GGA-PBEsol run on Sn2GeSe3 (P-3m1) finished: lattice constant a = 4.111 Å, lattice constant c = 10.11 Å, density = 6.138 g/cm³, mean distance to the nearest neighbour = 2.889 Å, shortest distance from Ge to its first shell of neighbours = 2.820 Å, longest distance from Ge to its first shell of neighbours = 2.820 Å
GGA-PBE run on Li2Co9In3C4 (P6/mmm) finished: lattice constant a = 5.123 Å, lattice constant c = 9.947 Å
GGA-PBE run on ordered Cd0.5Zn0.5O (P3m1) finished: lattice constant a = 3.448 Å, lattice constant c = 11.38 Å, density = 5.947 g/cm³, mean distance to the nearest neighbour = 2.070 Å
PBE+D3(BJ) run on ordered MoS1.25Se0.75 (Cm), (100)-plane biaxial strain: -1.2% finished: lattice constant a = 25.34 Å, lattice constant b = 3.157 Å, lattice constant c = 5.466 Å, density = 6.073 g/cm³, mean distance to the nearest neighbour = 2.423 Å, shortest distance from S to its first shell of neighbours = 2.389 Å
GGA-PBEsol run on CoNi2Si6 (I4/mmm), at p = 1.5 GPa finished: lattice constant a = 3.774 Å, lattice constant c = 15.94 Å, density = 5.042 g/cm³, mean distance to the nearest neighbour = 2.296 Å, shortest distance from Co to its first shell of neighbours = 2.292 Å, longest distance from Co to its first shell of neighbours = 2.292 Å
r2SCAN+D3(BJ) run on InGa3Se4 (P3m1) finished: lattice constant a = 3.816 Å, lattice constant c = 16.25 Å, density = 5.184 g/cm³, mean distance to the nearest neighbour = 2.496 Å
rev-vdW-DF2 run on VSn3S7Se (P3m1) finished: lattice constant a = 3.622 Å, lattice constant c = 23.39 Å, density = 4.438 g/cm³, mean distance to the nearest neighbour = 2.553 Å
PBE+D3(BJ) run on ordered MoS0.25Se1.75 (Cm), (100)-plane biaxial strain: +1.6% finished: lattice constant a = 25.81 Å, lattice constant b = 3.314 Å, lattice constant c = 5.737 Å, density = 6.725 g/cm³, mean distance to the nearest neighbour = 2.506 Å, shortest distance from Mo to its first shell of neighbours = 2.413 Å
GGA-PBEsol run on layered perovskite K2MnF4, (001)-plane biaxial strain: +0.5% finished: lattice constant a = 4.178 Å, lattice constant c = 13.06 Å, density = 3.045 g/cm³, mean distance to the nearest neighbour = 2.220 Å, shortest distance from K to its first shell of neighbours = 2.565 Å, longest distance from K to its first shell of neighbours = 2.961 Å; vs expt.: unstrained K2MnF4 (K2NiF4 type, I4/mmm): a = 4.174, c = 13.272 Å, density 3 g/cm³ (pycnometry)
PBE+U run on Cs2MgCoF6 (P4/mmm) finished: lattice constant a = 4.223 Å, lattice constant c = 8.686 Å
GGA-PBE run on HfZr2O6 (C2), -1% axial strain in the [001] direction finished: lattice constant a = 10.80 Å, lattice constant b = 6.237 Å, lattice constant c = 6.753 Å, density = 3.337 g/cm³, mean distance to the nearest neighbour = 1.960 Å, shortest distance from O to its first shell of neighbours = 1.959 Å
GGA-PBEsol run on Sr2ZrNbO6 (P4/mmm), at p = 3 GPa finished: lattice constant a = 4.051 Å, lattice constant c = 8.119 Å, density = 5.674 g/cm³, mean distance to the nearest neighbour = 2.181 Å, shortest distance from Zr to its first shell of neighbours = 2.026 Å, longest distance from Zr to its first shell of neighbours = 2.071 Å
GGA-PBEsol run on Ta2O5 (Cmmm) finished: lattice constant a = 3.845 Å, lattice constant b = 13.02 Å, lattice constant c = 3.865 Å, density = 7.585 g/cm³, mean distance to the nearest neighbour = 1.936 Å, shortest distance from Ta to its first shell of neighbours = 1.903 Å; vs expt.: Ta2O5 (phase not stated): density 8.2 g/cm³ (given as specific gravity)
r²SCAN run on HfTa2ZrSi4 (Pmm2), +3% biaxial strain in the (001) plane finished: lattice constant a = 3.132 Å, lattice constant b = 8.762 Å, lattice constant c = 5.040 Å, density = 8.931 g/cm³, mean distance to the nearest neighbour = 2.754 Å, shortest distance from Hf to its first shell of neighbours = 2.857 Å
r2SCAN+rVV10 run on MgCdCu2O4 (P4mm), at 7.5 GPa finished: lattice constant a = 3.829 Å, lattice constant c = 6.030 Å, density = 6.157 g/cm³, mean distance to the nearest neighbour = 1.967 Å, shortest distance from Mg to its first shell of neighbours = 1.920 Å, longest distance from Mg to its first shell of neighbours = 1.920 Å
GGA-PBEsol run on ordered ZnGa1.5Al0.5O4 (R-3m), (0001)-plane biaxial strain: +1.5% finished: lattice constant a = 5.966 Å, lattice constant c = 14.14 Å, density = 5.656 g/cm³, mean distance to the nearest neighbour = 1.961 Å, shortest distance from O to its first shell of neighbours = 1.942 Å, longest distance from O to its first shell of neighbours = 2.008 Å
r²SCAN run on Sr2FeTaO6 (P4/mmm) finished: lattice constant a = 3.962 Å, lattice constant c = 8.100 Å, density = 6.636 g/cm³, mean distance to the nearest neighbour = 2.108 Å, shortest distance from O to its first shell of neighbours = 1.957 Å, longest distance from O to its first shell of neighbours = 2.093 Å
GGA-PBE run on CoNiTe2 (P-3m1), +1% axial strain in the [0001] direction finished: lattice constant a = 3.961 Å, lattice constant c = 5.342 Å, density = 8.531 g/cm³, mean distance to the nearest neighbour = 2.632 Å, shortest distance from Co to its first shell of neighbours = 2.619 Å, longest distance from Co to its first shell of neighbours = 2.671 Å
GGA-PBEsol run on CeLaRu4 (F-43m), at p = 16 GPa finished: lattice constant a = 7.333 Å, density = 11.51 g/cm³, mean distance to the nearest neighbour = 2.739 Å, shortest distance from Ru to its first shell of neighbours = 2.589 Å, longest distance from Ru to its first shell of neighbours = 2.596 Å, change in volume = -7.449 %
GGA-PBE run on Zr2Co21B6 (Fm-3m) finished: lattice constant a = 10.56 Å; vs expt.: a = 10.597 Å (Cr23C6 type (tau))
PBE+D3(BJ) run on Nb2S2SeTe (P3m1), P3m1 order with 8% unlike pairs finished: lattice constant a = 3.419 Å, lattice constant c = 12.30 Å, density = 6.090 g/cm³, mean distance to the nearest neighbour = 2.533 Å
PBE+D3(BJ) run on Al2SeS (P-6m2), +1.5% biaxial strain in the (0001) plane finished: lattice constant a = 3.691 Å, lattice constant c = 15.86 Å, density = 2.930 g/cm³, mean distance to the nearest neighbour = 2.397 Å, shortest distance from S to its first shell of neighbours = 2.353 Å, longest distance from S to its first shell of neighbours = 2.353 Å
PBE+U run on Gd2AuGa7 (P4mm) finished: lattice constant a = 4.295 Å, lattice constant c = 10.88 Å
GGA-PBEsol run on Sc3In2N5 (R-3m), -2.4% biaxial strain in the (0001) plane finished: lattice constant a = 3.156 Å, lattice constant c = 39.43 Å, density = 6.364 g/cm³, mean distance to the nearest neighbour = 2.228 Å, shortest distance from N to its first shell of neighbours = 2.209 Å, longest distance from N to its first shell of neighbours = 2.289 Å